AlIn5Ga2Te3Se5 [Pm, #6] by LDA (remark: doubtful: it includes the strain energy of another functional's geometry) => excess enthalpy over a mechanical mixture of Pm In6Ga2Te3Se5 and Pm Al6Ga2Te3Se5 3.222 meV atom⁻¹
L11 NiCu, (11-20) surface, 7.4 Å thick film by LDA (VWN) (remark: doubtful) => net spin moment 0.2 μB/atom
Hg3Zn3Se5Te [P3m1, #156] by PBEsol => heat of formation -0.4 eV atom⁻¹
platinum digermanide [Pnnm, #58], (010) surface, 12.4 Å thick film by PBEsol => average nearest-neighbor distance ⟨dNN⟩ 2.480 Å, slab thickness between the outermost nuclei 10.71 Å, minimum atomic pair distance r_min 2.446 Å
Al2PAs [R3m, #160], Pb-for-Al substitution (Pb(Al)) (next to 1 As and 3 P), in-plane biaxial strain of -1.2%, (0001) orientation (pseudocubic {111}), 1-in-14 substitution by LDA => calculated max. energy gap near EF 0.813 eV, calculated HOMO-LUMO gap 0.000 eV
Au2PbP2 [Cmcm, #63] by PBE => electronic DOS in a window of about ±0.4 eV centered on the Fermi energy 0.341 states/eV per atom
WSSe [P-3m1] by r²SCAN+D3(BJ) => atomic volume 19 A^3/atom
CaFCl [P6_3/mmc, #194], (11-20) surface, 9.8 Å thick film by r²SCAN+rVV10 => IP 6.8 eV
BN, Al substituting for B in a sheet, 1 in 16 by LDA (remark: doubtful) => IP 6.1 eV
hcp platinum [P6_3/mmc, #194], (10-10) surface, 7.2 Å thick film by PBE => work function Φ 5.7 eV [lab value: Pt (fcc, Fm-3m): work function = 5.6 eV]
hafnium titanate [I-4m2, #119], (100) surface, 3.9 Å thick film by HSE06 => calculated bandgap 5.4 eV [lab value: HfTiO4 (orthorhombic, Pbcn): optical gap = 3.42 eV (film, annealed, indirect allowed transition, XPS Hf:Ti 0.38:0.62, optical absorption)]
K2MgZnF6 [Fm-3m, #225] by PBEsol => isotropic shear modulus μ (Hill approximation) 40.49 GPa, Hill-averaged Young's modulus 103.1 GPa, highest Γ-point phonon frequency of the simulation cell 513.0 cm^-1, excess enthalpy over a mechanical mixture of Pm-3m KMgF3 and Pm-3m KZnF3 1.488 meV atom⁻¹, Hill-averaged Poisson ratio 0.273, polycrystalline longitudinal sound velocity 6.003 km/s
Cs3KAg2Bi2 [Pm, #6] by PBE => calculated bandgap 0.7 eV
CaC2 [I4/mmm], (001) surface, 15.8 Å film by HSE06 => EA 4.2 eV
Bi2O2Te, (101) film, about 8 Å thick (on the ordered crystal's own axes) by r²SCAN+D3(BJ) => EA 3.0 eV
In4P2AsSb [P-42m, #111], Si-for-Sb substitution (Si(Sb)), 1 of 4 replaced by r2SCAN (remark: doubtful) => substitution energy E_sub 1.2 eV
AgInTe2 [I-42d], (110) surface, 9.3 Å film by PBE => average nearest-neighbor distance ⟨dNN⟩ 2.771 Å, slab thickness between the outermost nuclei 7.810 Å, minimum atomic pair distance r_min 2.721 Å
WMo3Te8 [P-6m2, #187], Se-for-Te substitution (Se(Te)) (site 2 of 4), 1 of 24 replaced by rev-vdW-DF2 => calculated max. energy gap near EF 0.646 eV, calculated HOMO-LUMO gap 0.646 eV
Ga4PbSi [R3m, #160] by PBEsol => electronic DOS in a window of about ±0.4 eV centered on the Fermi energy 0.421 states/eV per atom
InAl2As3 [P3m1], Mg substituting for Al (site 1 of 2), under -1% of biaxial strain in the (0001) plane ({111} on the underlying cubic axes), 1 in 8 by PBEsol => substitution energy E_sub 0.5 eV
B2 cesium chloride, Se-for-Cl substitution (Se(Cl)), 1 of 16 replaced by LDA (remark: doubtful: it includes the strain energy of another functional's geometry) => substitution energy E_sub 3.9 eV
ThCoSi3 [I4mm, #107] by PBEsol => electronic DOS in a window of about ±0.2 eV centered on the Fermi energy 0.355 states/eV per atom
LiBeAs [P4/nmm], (001) surface, 18.2 Å film by vdW-DF-C09 => surface formation energy 0.5 J/m²
GeSi5N8 [R-3m, #166], neutral Si vacancy (V(Si)) (6-fold site), 28 atoms per supercell, pure elements as reference by r2SCAN (remark: doubtful) => formation energy E_f 9.2 eV
KLi4NbO5 [P-1, #2], neutral Li-on-Nb antisite defect (Li(Nb)), 44 atoms per supercell, pure elements as reference by r2SCAN => formation energy E_f 12.6 eV
C54-titanium disilicide, (010) surface, 8.1 Å thick film by LDA => average nearest-neighbor distance ⟨dNN⟩ 2.479 Å, slab thickness between the outermost nuclei 7.040 Å, minimum atomic pair distance r_min 2.469 Å
K3PtO2 [P4_2/mnm, #136], (100) surface, 6.3 Å thick film by rev-vdW-DF2 => work function Φ 2.7 eV
MnFe3 [R-3m, #166], (11-20) surface, 4.8 Å thick film by PBEsol (remark: doubtful) => electronic DOS in a window of about ±0.2 eV centered on the Fermi energy 1.788 states/eV per atom
SnBiSbTe4 [C2/m, #12] by PET-OMat-S (machine-learned potential) (remark: doubtful: it includes the strain energy of another functional's geometry) => heat of formation -0.2 eV atom⁻¹
Sn3S2 [P21/m] by vdW-DF-cx => heat of formation -0.3 eV atom⁻¹
alpha-quartz GeO2 [P3121], (0001) surface, 13.3 Å film by PBEsol => surface formation energy 0.7 J/m²
Na3PN2O6 [Imm2, #44] by HSE06@PBE => calculated bandgap 4.1 eV